crystal  symmetry  system  method  remark  surface energy per unit area [J m-2]
(010) ScPb2BiO6 surface  P21/c  5.8 Å slab  N12  doubtful: it includes the strain energy of another functional's geometry  0.56
ScZrIn  P63/mmc  (10-10) surface, 13.0 Å film  DFT-PBEsol  -  1.52
BaHgAsF  P4/nmm  (100) surface, 4.4 Å film  DFT-PBEsol  -  0.53
LaCoGe2  Cmcm  (001) surface, 12.6 Å film  DFT-HSE06  doubtful: it includes the strain energy of another functional's geometry  1.27
(110) VCrFeSi surface  F-43m  6.0 Å slab  SevenNet-0 (machine-learned potential)  -  2.20
TiAu9  C2/m  (010) surface, 6.0 Å film  DFT-HSE06  doubtful: it includes the strain energy of another functional's geometry  1.19
(010) AcCN2F surface  P21/m  12.3 Å slab  HISS  doubtful: it includes the strain energy of another functional's geometry  0.72
(11-20) MgCN2 surface  R-3m  4.9 Å slab  DFT-PBEsol  -  0.78
(001) Ba2VS4 surface  I4/mmm  15.6 Å slab  DFT-PBEsol  -  0.33
(10-11) La4Ga2Al surface  R-3m  13.3 Å slab  DFT-PBEsol  -  0.96
(11-20) Na2Li2SrP2 surface  R-3m  4.4 Å slab  SCAN+rVV10  doubtful: it includes the strain energy of another functional's geometry  0.67
(110) chalcopyrite LiAlTe2 surface  -  20.2 Å slab  DFT-PBEsol  -  0.40
MgYAu2  P4/mmm  (110) surface, 7.2 Å film  MS0  -  0.93
(11-20) Cd3ZnS3Te surface  R3m  8.3 Å slab  DFT-r2SCAN  doubtful: it includes the strain energy of another functional's geometry  0.62
(100) RhPd3 surface  I4/mmm  5.8 Å slab  PET-OMat-S (machine-learned potential)  -  1.68
(001) Pb4SnTe5 surface  I4/mmm  16.0 Å slab  MACE-MPA-0 (machine-learned potential)  -  0.17